Calculated properties

Li3MnU2Se6 (C2/m) by r2SCAN meta-GGA => electric field gradient Vzz at Mn 0.26 ×10²¹ V/m², ηQ(Mn) 0.22, abs(CQ) for Mn 2.09 MHz, highest nuclear quadrupole resonance frequency of manganese 0.622 MHz
ZnMnGa4Se8 (P-4) by r²SCAN+rVV10 => average Bader charge of Zn 0.81 e, average Bader charge of Mn 1.12 e, average Bader charge of Ga 1.07 e, average Bader charge of Se -0.78 e
LiPaMoO4 (C2/m) by HSE06 hybrid DFT => theoretical smallest direct gap 1.81 eV
BaAlTaO5 (C2/c) by r2SCAN meta-GGA => first-neighbor distance r(Al–O) 1.79 angstrom, first-neighbor distance r(Ta–O) 1.95 angstrom, first-neighbor distance r(Ba–O) 2.58 angstrom
YbPtP (P-6m2) by r2SCAN meta-GGA => Bader volume averaged over Yb sites 15.0 Å^3, Bader volume averaged over Pt sites 23.2 Å^3, Bader volume averaged over P sites 19.2 Å^3
CaIrCl6 (C2/m) by r²SCAN+rVV10 => highest spin moment in any atom-centred sphere 0.51 μB
Mg6Bi3Sb (Cmc21) by r2SCAN meta-GGA => bandgap (r2SCAN, SOC not included) 0.82 eV
Sr(NO3)2 (Fdd2) by r2SCAN meta-GGA => electric field gradient Vzz at Sr -1.81 ×10²¹ V/m², ηQ(Sr) 0.56, abs(CQ) for Sr 13.4 MHz, highest nuclear quadrupole resonance frequency of strontium 2.17 MHz, electric field gradient Vzz at N -0.60 ×10²¹ V/m², ηQ(N) 0.38
MgIrSn (Pnma), Ir-193 Mossbauer data by r2SCAN meta-GGA => chemical isomer shift of Ir relative to iridium metal -0.40 mm/s
Rb2MnBrCl5 (I4mm) by r²SCAN+U+rVV10 => volume 26.6 A^3/atom
BaAg2Te2 (Pnma) by r²SCAN+rVV10 => E(VB) − E(VB−1) 0.15 eV
Hf5TiN5 (C2/m) by r2SCAN meta-GGA => width of the hyperbolic frequency range 0.00 eV, average interband ε₂ between 800 and 2500 nm 44
Li3MnSb4O12 (P1) by r²SCAN+U => electric field gradient Vzz at Mn 5.45 ×10²¹ V/m², ηQ(Mn) 0.13, abs(CQ) for Mn 43.5 MHz, highest nuclear quadrupole resonance frequency of manganese 13.0 MHz
CrPd7Cu4 (C2/m) by r2SCAN meta-GGA => volume 13.8 A^3/atom
ZrIr4Zn2Ga (P4/mmm) by r2SCAN meta-GGA => theoretical band gap Eg 0.00 eV
ZrRuZn11 (C2/m), Ru-99 Mossbauer data by r2SCAN meta-GGA => chemical isomer shift of Ru relative to ruthenium metal -0.43 mm/s, ruthenium nuclear quadrupole coupling e²Qq 0.22 mm/s, electric field gradient Vzz at Ru 2.79 ×10²¹ V/m², ηQ(Ru) 0.18
Sr3Ge2B6O16 (P-1) by r2SCAN meta-GGA => m* of holes at 38° from the normal to (100) 4.8 m_e, mh* (37° from c) 14 m_e, effective hole mass at 6 degrees from the direction perpendicular to the a–c plane 30 m_e
C2HO2Br3 (C2/c) by HSE06 hybrid DFT => theoretical smallest direct gap 4.83 eV, bandgap calculated with spin–orbit coupling (SOC) 4.72 eV
Hf2Ag (I4/mmm) by r2SCAN meta-GGA => volume 20.4 A^3/atom
ZnGa3 (P4/mmm) by r2SCAN meta-GGA => volume 17.4 A^3/atom
Li2FeCr(PO4)2 (P2_1/m) by r²SCAN+U => mean atomic spin moment of iron including its induced spin density 4 μB, mean atomic spin moment of chromium including its induced spin density 4 μB
SrRhIrAs2 (I-4m2) by r2SCAN meta-GGA => volume-normalised absorption cross-section of a small spherical particle in water over 400–700 nm 18 μm²/μm³, volume-normalised absorption cross-section of a small spherical particle in water over 700–1350 nm 9.2 μm²/μm³
rhombohedral C60 polymer (C) by HSE06 hybrid DFT => theoretical smallest direct gap 1.44 eV, bandgap calculated with spin–orbit coupling (SOC) 1.32 eV [lab value: C (diamond, Fd-3m): smallest direct gap = 7.2 eV (298 K), band gap = 5.4 eV (298 K)]
VFe5Al4 (P4/mmm) by r2SCAN meta-GGA => Bader volume averaged over V sites 8.8 Å^3, Bader volume averaged over Fe sites 16.4 Å^3, Bader volume averaged over Al sites 8.3 Å^3